First-principles data

- tetragonal As2Ta [I4/mmm]: LDA (VWN)+SOC density of electronic states g(E) within roughly 0.2 eV on either side of the Fermi level 0.443 states/eV per atom
- rhombohedral Au2In3Sb [R3m], -0.75% biaxial strain in the (0001) plane: DFT-PBE density of electronic states g(E) within roughly 0.2 eV on either side of the Fermi level 0.403 states/eV per atom, average in-plane normal stress (+ tensile, − compressive) -0.436 GPa
- Al2PAs [R-3m], +2% biaxial strain in the (0001) plane: revPBE density of electronic states g(E) within roughly 0.2 eV on either side of the Fermi level 0.391 states/eV per atom, ⟨v_F⟩ 6.548 10⁵ m/s, energy difference ΔE with respect to the unstrained lattice 6.846 meV atom⁻¹, average in-plane normal stress (+ tensile, − compressive) 2.666 GPa
- Co3RuGeSi3 [R3]: DFT-PBE density of electronic states g(E) within roughly 0.2 eV on either side of the Fermi level 0.565 states/eV per atom, spin polarisation in the vicinity of the Fermi level -53.45 %, max. atomic spin moment m_s 0.310 Bohr magnetons
- orthorhombic Ag3Sb [Pmm2], +2% uniaxial strain along [001], other dimensions held: r²SCAN+rVV10 density of electronic states g(E) within roughly 0.2 eV on either side of the Fermi level 0.274 states/eV per atom, ⟨v_F⟩ 9.468 10⁵ m/s, energy difference ΔE with respect to the unstrained lattice 2.402 meV atom⁻¹, uniaxial tensile stress (negative in compression) 2.008 GPa
- CrReS6 [P4/m], on the lattice of MoReS6: DFT-PBEsol (remark: doubtful) density of electronic states g(E) within roughly 0.2 eV on either side of the Fermi level 0.488 states/eV per atom
- PbGe [P-3m1]: DFT (LDA) density of electronic states g(E) within roughly 0.2 eV on either side of the Fermi level 0.176 states/eV per atom
- monoclinic ordered Ta0.5Nb0.5N [C2/m]: DFT-PBE density of electronic states g(E) within roughly 0.2 eV on either side of the Fermi level 0.350 states/eV per atom
- SSeTi, atomically thin sheet, -1.2% biaxial strain in its plane: DFT-PBEsol density of electronic states g(E) within roughly 0.2 eV on either side of the Fermi level 0.266 states/eV per atom
- monoclinic C4Nb2TaTi [P2/m]: LDA (VWN) density of electronic states g(E) within roughly 0.2 eV on either side of the Fermi level 0.349 states/eV per atom
- orthorhombic Nb2Si4TaTi [Pmm2]: DFT-PBEsol density of electronic states g(E) within roughly 0.2 eV on either side of the Fermi level 0.455 states/eV per atom
- Ti2W3CN4 [P3m1], -1.5% biaxial strain in the (0001) plane, other dimensions held: revPBE density of electronic states g(E) within roughly 0.2 eV on either side of the Fermi level 0.375 states/eV per atom
- rhombohedral AlBiFe4Pd2 [R3m]: revPBE density of electronic states g(E) within roughly 0.2 eV on either side of the Fermi level 0.537 states/eV per atom, spin polarisation in the vicinity of the Fermi level -30.19 %, max. atomic spin moment m_s 3.053 Bohr magnetons
- InGa2Bi3 [P3m1], at 1.5 GPa: PBEsol+D3(BJ) density of electronic states g(E) within roughly 0.2 eV on either side of the Fermi level 0.104 states/eV per atom
- hexagonal CrS4Ta [P-6m2], at 2 GPa: LDA (VWN) density of electronic states g(E) within roughly 0.2 eV on either side of the Fermi level 0.440 states/eV per atom
- Hf2Ge2PI [P4mm]: DFT-PBE (remark: doubtful) density of electronic states g(E) within roughly 0.2 eV on either side of the Fermi level 0.157 states/eV per atom
- In2GaTe3 [Immm]: DFT-r2SCAN density of electronic states g(E) within roughly 0.2 eV on either side of the Fermi level 0.388 states/eV per atom
- orthorhombic ordered TaSi0.75Ge0.25 [Pmmm]: DFT-PBE density of electronic states g(E) within roughly 0.2 eV on either side of the Fermi level 0.433 states/eV per atom
- InGa4AsSb4 [R3m]: DFT-PBEsol density of electronic states g(E) within roughly 0.2 eV on either side of the Fermi level 0.055 states/eV per atom
- tetragonal Ni3Pt3Sn2 [P-4m2], -1.6% uniaxial strain along [110]: DFT-PBEsol (remark: doubtful) density of electronic states g(E) within roughly 0.2 eV on either side of the Fermi level 0.388 states/eV per atom
- orthorhombic ordered W0.5Mo0.5 [Cmmm], +4.5% shear strain between [100] and [001]: RPBE density of electronic states g(E) within roughly 0.2 eV on either side of the Fermi level 0.549 states/eV per atom, energy difference ΔE with respect to the unstrained lattice 12.12 meV atom⁻¹, shear stress σ_s 5.451 GPa
- monoclinic Mo7Ta [C2/m], at 8 GPa: DFT-PBE density of electronic states g(E) within roughly 0.2 eV on either side of the Fermi level 0.549 states/eV per atom
- orthorhombic AuCoFePd [Pmmm]: BLYP density of electronic states g(E) within roughly 0.2 eV on either side of the Fermi level 0.872 states/eV per atom, ⟨v_F⟩ 3.142 10⁵ m/s, spin polarisation in the vicinity of the Fermi level -69.75 %, max. atomic spin moment m_s 2.952 Bohr magnetons
- trigonal AsCdISi [P3m1]: rev-vdW-DF2 (remark: doubtful) density of electronic states g(E) within roughly 0.2 eV on either side of the Fermi level 0.170 states/eV per atom